Simulation summary

GW (G0W0 from r²SCAN) predicts that RhPSe [P2₁3] has a calculated band gap of 1.82 eV.
HSE06 hybrid DFT predicts that LiAsSe [P2₁/m] has a calculated band gap of 0.00 eV.
HSE06 hybrid DFT predicts that RbSrF3 [Pnma] has a calculated band gap of 8.34 eV.
HSE06 hybrid DFT gives Tl₂MgHfS₄ [C2/c] a calculated band gap of 1.23 eV.